First-principles data

compound & space group & case & theory & remark & result \\
\hline
β-Si₃N₄(0001) with 6.0 NH₂/nm² and 6.0 NH/nm² & - & band of the N-H stretch of hydrogen-bonded NH bonded to two Si (one mode per cell) at the reacting site after the step N-HfCl3* + NH3 → N-HfCl2(NH2)* + HCl (earlier: HfCl4 binds at N-H and loses Cl as HCl), cell covering 1.5 square nanometres & r²SCAN+rVV10 & not checked against measurements; the product may have lower forms & absolute IR intensity A per cell (E-field perpendicular to the surface) 40 km/mol \\
a 3-atom Ti cluster on bare β-Mo2N(001) & - & lowest form found, unreacted with the surface & DFT (PBEsol) & the same calculation in r2SCAN+rVV10 missed its lab check; rests on an intact structure that is metastable against reacting with the surface & single-atom removal energy, referenced to an isolated adatom on the surface 0.66 eV \\
InGaZnO₄ (amorphous, low density, 5.53 g/cm³) & - & In atom (bonded to 5 O at 2.05 to 2.22 Å) (the higher in coupling of 2 such), quenched, defect-free, sample ID 1 & LAK on r²SCAN geometries & such values missed their lab check, which had only other elements; a learned potential made the glass & ¹¹⁵In quadrupole coupling C_Q (eQV_zz/h) 160 MHz \\
free-standing fluorite (Fm-3m) CeO₂(100) slab with 6 cation layers & - & H₂O adsorbed on both faces, 4 per 29 Å² on each & r²SCAN+rVV10 & not checked against measurements; some molecules are loosely bound and turn easily; sensitive to the arrangement of H; the k-mesh can miss a band edge & ionisation potential averaged over the two faces 7.33 eV; EA (average of both surfaces) 5.10 eV; theoretical VBM–CBM gap (counting any surface states) 2.23 eV \\
cubic molybdenum & Im3̄m & (112)[111̄] shear loading, all other σij = 0 & DFT (PBEsol) & - & true shear stress at a shear strain of 21% 18.4 GPa; true shear stress at a shear strain of 24.5% 19.8 GPa \\
the reaction CHCHCHCHCHCH* → CHCHCHCHCHC* + H* on Co(0001) & - & - & harmonic transition-state theory on rev-vdW-DF2 & this method missed its lab check on barriers & log10 k_fwd (s⁻¹) at 200 °C 9.4; log10 k_fwd (s⁻¹) at 300 °C 10.1; log10 k_fwd (s⁻¹) at 400 °C 10.6; log10 of the reverse rate constant in s⁻¹ at 300 °C, per site at unit coverages 9.1 \\
gas-phase dissociative ionization e⁻ + ZnCl(dmae) → Zn(dmae)⁺ + Cl + 2 e⁻ & - & dmae: 2-dimethylaminoethoxo & r²SCAN-D4//ωB97X-D3(BJ) & not checked against measurements & 0 K thermochemical threshold energy 11.35 eV \\
uncovered, distorted (100) face of TaN in its cubic phase & - & C atom (in C4F2; bonded to F and C, and to N of the surface) of reacted hexafluorobutadiene (split into C4F2 (on N and Ta) and 4 × F (on Ta)), coverage = 0.65/nm2 & r²SCAN ΔSCF on r²SCAN+rVV10 geometries & not checked against measurements; the thin slab distorts; the surface is metastable, as it has a lower form; the slab is probably too thin, so it may be 0.4 eV off; other products may be lower & C 1s core-level shift relative to C bonded to 2 F and one C in gas-phase C₄F₆ after adding the work function of the adsorbate-free surface -6.13 eV; initial-state component of the C 1s binding-energy shift with respect to C bonded to 2 F and another C in the free C₄F₆ molecule (vacuum-referenced by adding the adsorbate-free surface's work function) -2.01 eV; C 1s binding-energy shift due to final-state screening (relative to C with bonds to 2 F and C in C₄F₆ vapour, after adding the adsorbate-free surface's work function) -4.12 eV \\
methylated amorphous SiO₂ with 2.8 Si-CH₃/nm² and 1.4 OH/nm² (model of SiOCH) & - & reaction O-H* + SiH2I2 → O-SiHI2* + H2, 1.45 nm² periodic slab, gas held at 10 Pa & transition-state theory on rev-vdW-DF2//r²SCAN+rVV10 & this method missed its lab check on sticking probabilities; one patch of a glass that a learned potential made; the slab may have a lower form; with estimated vibrations & log10 of the rate constant from the adsorbed state in s⁻¹ at 250 °C -2.3 \\
fluorinated (101̄0) facet of wurtzite-phase ZnO carrying 11.9 F per square nanometre & - & ligand transfer F* + GaCl3 → Cl* + GaFCl2, which hands Cl to a top Zn atom (originally bonded to 4 F and 1 O), simulation cell with a 1.34 nm² cross-section parallel to the surface & rev-vdW-DF2//r²SCAN+rVV10 & not checked against measurements; a surface atom is also pulled from its site; other bonds change too; the product has a lower form; the surface is metastable, as it has a lower form & reaction energy at infinite separation of both reactants and products 1.08 eV; reaction energy of the product desorption step 2.08 eV \\
an O vacancy in amorphous In-Ga-Zn oxide (In:Ga:Zn = 1:4:1) & - & mean over samples & r²SCAN + transition-state theory & a learned potential made the glass; not checked against measurements & log₁₀(D / cm² s⁻¹) at 100 °C for EF = E_CBM, including trapping at q = 0 -20.4; log₁₀(D / cm² s⁻¹) at 200 °C for EF = E_CBM, including trapping at q = 0 -16.4; log₁₀(D / cm² s⁻¹) at 300 °C for EF = E_CBM, including trapping at q = 0 -13.9; log₁₀(D / cm² s⁻¹) at 400 °C for EF = E_CBM, including trapping at q = 0 -12.1 \\
tetragonal hafnium silicate & I4₁/amd & P(Hf) & r2SCAN meta-GGA & - & no. of unpaired e⁻ (charge +1) 0.0; no. of unpaired e⁻ (charge -1) 0.0; no. of unpaired e⁻ (charge -2) 1; no. of unpaired e⁻ (charge -3) 0.0; on-site magnetic moment of P in the -2 charge state, integrated over the PAW sphere 0.43 μ_B \\
Re(0001) with 1.0×10¹⁴ Cl/cm² on its terrace & - & etch step *Re + *Cl → ReCl(g) (the Re is an adatom, and takes Cl from the terrace), simulation cell with a 1.05 nm² cross-section parallel to the surface & r²SCAN+rVV10 & not checked against measurements & activation barrier 0.65 eV; backward barrier from the adsorbed product state 0.86 eV \\
TiAl & P4/mmm & interstitial N, most stable site, N next to 2 Al and 4 Ti & r2SCAN meta-GGA & run without spin, though r2SCAN would give the crystal moments; rough, from a coarse k-mesh & defect relaxation volume 3.3 Å3 \\
tetragonal (P42/nmc) Hf0.75Zr0.25O2 with Al on 12.5% of the cation sites and compensating vacancies on 3.12% of the O sites & - & stress-free, one quasi-random Hf21Zr7Al4O62 cell & r2SCAN meta-GGA & the same calculation in r2SCAN+rVV10 missed its lab check; the tetragonal cell is distorted, and is tetragonal only on average & orientationally averaged static dielectric constant, clamped cell 33.6; lowest principal static dielectric constant at constant strain 18.8; intermediate principal static dielectric constant (strain-clamped) 29.5; ε_max^S (static, largest principal value) 52.4 \\
gas-phase reaction IrCp(CO)2 + H2 → IrH(CO)2 + CpH & - & - & CCSD(T)//PBE0-D3(BJ) & not checked against measurements & heat of reaction at 298 K (ΔH, negative if exothermic) 208.0 kJ/mol \\
gas-phase negative ion formation via e⁻ + NbBr₅ → NbBr₄ + Br⁻ & - & - & r²SCAN-D4//ωB97X-D3(BJ) & not checked against measurements & 0 K thermochemical threshold energy -0.94 eV \\
dimerized Ge(100)-(2×1) slab with one Ge–OH and one Ge–H bond per dimer (all Ge–OH on the same side of the row) & - & band of the skeletal bend at Mo bonded to Cl and three O (the higher in wavenumber of 2 such; one mode per cell) at the reacting site after the step O-H* + MoO2Cl2 → O-MoO2Cl* + HCl, cell covering 1.3 square nanometres & r²SCAN+rVV10 & the product may have lower forms & band composition (share of the assigned motion) 76 % \\
RuF4 adsorbed on Ru(0001) & - & - & rev-vdW-DF2 & some starts fell apart, so it may be short-lived & shortest ruthenium-ruthenium bond from adsorbate to surface 2.23 Å; minimum adsorbate–surface F–Ru distance 2.21 Å; longest intra-adsorbate Ru-F bond length 2.05 Å \\
the gas-phase ion-pair formation e⁻ + Mo(CO)3(PMe3) → Mo(CO)2(PMe3)⁻ + CO⁺ + e⁻ & - & - & ωB97M-V//ωB97X-D3(BJ) & not checked against measurements & 0 K thermochemical threshold energy 15.31 eV \\
polar orthorhombic (Pca21) Hf₀.₅Zr₀.₅O₂ with Y on 6.25% of the cation sites and compensating vacancies on 1.56% of the O sites & - & zero external stress, single Hf₁₅Zr₁₅Y₂O₆₃ SQS cell, concerted ferroelectric switching via tetragonal geometry & HSE06 on r²SCAN+rVV10 geometries & not checked against measurements & activation barrier for ferroelectric switching 44.7 meV per formula unit \\
gas-phase negative ion formation via e⁻ + MoF₃(NH₂) → MoF₂(NH₂) + F⁻ & - & - & CCSD(T)//ωB97X-D3(BJ) & not checked against measurements & 0 K thermochemical threshold energy 1.18 eV \\
cleavage of the CFCl–I bond in gas-phase CFClI & - & - & ωB97M-V//ωB97X-D3(BJ) & not checked against measurements & 0 K bond dissociation energy 1.10 eV \\
N in place of O at the 180° domain wall on (010) in polar orthorhombic (Pca21) HfO2 & - & with the tetragonal pattern reversed and the polar layers in register, which is locally Pbca, charge -1, defect at (0.25, 0.75, 0.25) of the non-polar parent's cell, 3-fold O site, one defect per 53 Å² of wall & LDA on r²SCAN+rVV10 geometries & not checked against measurements; uncorrected for its images' field, which can attract the wall & defect binding energy at the domain wall, where positive values favour binding 0.043 eV; abs(ΔE) between the two domains 0.001 eV \\
O-Ru(CO)₃(tmm·H)* on amorphous TiO₂ (4.1 OH nm⁻²) formed by chemisorption of Ru(tmm)(CO)₃ at a surface O-H site & - & reaction Ru(CO)3(tmm·H)* + H2 → RuH(CO)3* + tmm·H2, cell footprint 1.46 nm² & optB88-vdW//r²SCAN+rVV10 & not checked against measurements; one patch of a glass that a learned potential made & transition-state energy relative to the adsorbed state 1.36 eV; transition-state energy relative to the separated reactants 1.26 eV; reaction energy with the products still adsorbed, referenced to the separated reactants -0.69 eV; reaction energy including product desorption, relative to the separated reactants 0.99 eV; ΔE, separated reactants → separated products, annealed surface 0.42 eV; byproduct desorption energy, E_des 1.67 eV \\
a free-standing (001) film of 6 cation layers cut from tetragonal (P42/nmc) HfO2 & - & indexed on a 3.6 × 3.6 × 5.2 Å cell, with 1 H2O taken up on each face per 25 Å² cell & r²SCAN+rVV10 & not checked against measurements; the film left that phase as it relaxed, and what it became depends on the search & slab energy in excess of the bulk crystal and free H₂O at 0 K, divided by the total area of both surfaces 0.280 J m⁻²; energy with respect to the bulk monoclinic (P21/c) phase and isolated H₂O at 0 K 201.8 meV per cation \\
gas-phase reaction MoCp(CO)2(NO) → MoCp(CO)(NO) + CO & - & - & ωB97M(2)//PBE0-D3(BJ) & the same calculation in ωB97M-V missed its lab check; a ground state's spin is unsure & ΔH_rxn at 298 K 211.4 kJ/mol \\
regular Ge-Ge bond near the Ge(001)/GeO₂ interface (nitrided GeO₂) & - & 1.1 Å into the Ge from interface 2, total charge +1, reaction: Ge-H-Ge → Ge-Ge + H on a nearby anion & HSE06 hybrid DFT & one path at one site in one model; the products have a lower arrangement; not checked against measurements & activation energy of the reverse reaction 2.46 eV; energy of reaction (final minus initial state) -0.69 eV \\
c-silicon & - & Oᵢ–C(Si) complex, charge 0, Cs symmetry, local vibrational mode: the 5th highest of 5 & r2SCAN meta-GGA & - & harmonic wavenumber 576 cm⁻¹; ω_harm (¹²C → ¹³C at the defect's C) 559 cm⁻¹ \\
polar orthorhombic (Pca21) HfO₂ with Ba on 6.25% of the cation sites and compensating vacancies on 3.12% of the O sites & - & zero external stress, one Hf₃₀Ba₂O₆₂ SQS supercell, one domain, index 1 for the long axis and 3 for the polar axis, pointing along P relative to fluorite & r2SCAN meta-GGA & not checked against measurements & elastic modulus C44 90 GPa; elastic modulus C55 76 GPa; elastic modulus C66 105 GPa \\
combined attack of HF and H₃O⁺ on a B(OH)₂-OB(OH)₂ cluster representing B₂O₃ with B–O bond rupture in aqueous medium & - & 3 additional explicit water molecules, 1 M preassociated etchant, alternative associative pathway, not the lowest path found & ωB97M-V/C-PCM//B3LYP-D4 & this method missed its lab check & overall free-energy barrier ΔG‡ (25 °C, largest climb from the reactants or any earlier minimum) 55.0 kJ/mol \\
e + RhOI → I + RhO+ + 2e (dissociative ionization, gas phase) & - & - & PBE0-D3(BJ)//ωB97X-D3(BJ) & not checked against measurements & 0 K thermochemical threshold energy 11.07 eV \\